formula  symmetry  case  theory  remark  defect–dislocation interaction energy at defect charge q = 0, with attraction counted as positive [eV]
silicon carbide (SiC)  P6₃mc, hexagonal  Ni_i at the C-terminated core of the 90° Shockley partial of a basal-plane dislocation, 4H polytype, Burgers vector 1/3⟨1-100⟩, line along ⟨11-20⟩, glide plane (0001), core structure: glide set, with the single-period reconstruction, one defect per 12.3 Å of line  r²SCAN  this method missed its lab check in Si; the clean core has a lower form, which was corrected for  2.27
silicon (Si)  Fd3̄m, cubic  Mn_Si at the 60° perfect dislocation, Burgers vector 1/2⟨110⟩, line along ⟨110⟩, glide plane (111), core structure: glide set, with a 5/7 ring and its core atoms paired along the line, one defect per 15.4 Å of line  dielectric-dependent r²SCAN hybrid on r²SCAN geometries  the same calculation in r2SCAN missed its lab check  1.42